Computed values

Within r²SCAN molecular dynamics, the recoil ejection of Ga from the surface of pristine GaN(10-10) (Ga atom 0.26 Å below the topmost atom, with 3 Ga-N bonds to the surface, 10.3 eV recoil along the outward surface normal, 0.99 nm² cell, 0 K, single trajectory) is found to have a height gained by the gallium atom after 9.87 fs of 0.52 Å, a height gained by the gallium atom after 21.14 fs of 1.05 Å, a height gained by the gallium atom after 34.19 fs of 1.58 Å, a height gained by the gallium atom after 46.35 fs of 2.03 Å, a height gained by the gallium atom after 62.44 fs of 2.56 Å and a height gained by the gallium atom after 79.28 fs of 3.05 Å.